First-principles data

## a free-standing (011) film of 8 cation layers cut from monoclinic (P21/c) Hf0.5Zr0.5O2, Hf and Zr in alternate planes, with 3 × (O added as a peroxide) on each face per 38 Å² cell
PBEsol on r²SCAN+rVV10 geometries results
remark: not checked against measurements
specific surface energy (mean of both faces, relative to the crystal and free O2 at 0 K): 2.05 J m-2
energy measured from the monoclinic (P21/c) bulk and a reservoir of free O2 at 0 K: 600.8 meV per cation
oxygen adsorption energy E_ads per adatom in the peroxo configuration, with respect to the clean film and O2 (exothermic if negative): 0.383 eV
unsigned vacuum potential jump ΔV_vac between opposite faces: 0.76 eV